{"formula": "3C-SiC", "case": "manganese incorporated on the silicon sublattice, defect conc. 1E20/cm³, zero charge, 3 unpaired e⁻", "xc": "HSE06 (partly with r2SCAN force constants) + T-matrix and Boltzmann transport", "remark": "the same calculation in r2SCAN missed its lab check; leaves out scattering by the defect's spin or reorientation; rough, as its electronic state depends on the k-points; rough, as a distortion around the defect is nearly unstable", "average defect scattering rate of 2 THz phonons from mass contrast alone [ns⁻¹]": 0.065, "average defect scattering rate of 3 THz phonons from mass contrast alone [ns⁻¹]": 0.39, "average defect scattering rate of 4 THz phonons from mass contrast alone [ns⁻¹]": 1.6, "average defect scattering rate of 6 THz phonons from mass contrast alone [ns⁻¹]": 19, "average defect scattering rate of 8 THz phonons from mass contrast alone [ns⁻¹]": 92, "average defect scattering rate of 12 THz phonons from mass contrast alone [ns⁻¹]": 40}